Calculated properties

Calculations on the (102) surface plane of LiTa$_3$Os$_4$ in I4$_1$/amd, #141 with r2SCAN yield a γ$_{surf}$ of 3.1 J m-2.
With r2SCAN+rVV10, we obtain for the (100) surface plane of CuPSe$_2$ in Pbcn, #60 a γ$_{surf}$ of 0.1 J m-2.